First-principles data

1. InGaZnO4 (amorphous, low density, 5.53 g/cm³), O atom (of a hydroxyl; neighbours In at 2.13 Å (which has 4 O), In at 2.25 Å (6 O), In at 2.40 Å (6 O); H at 0.978 Å; 0.98 Å from the defect) at an O vacancy holding two H (charge +2; as one H on metal and a hydroxyl; the missing O was bonded to 2 In and 2 Zn; nearest metals In at 1.9 Å, In at 2.1 Å, Zn at 2.4 Å, Zn at 3.1 Å and Ga at 3.6 Å): DFT (r2SCAN) (remark: such values missed their lab check; a learned potential made the glass) C_Q(¹⁷O) -5.95 MHz, asymmetry parameter η of the electric field gradient tensor 0.40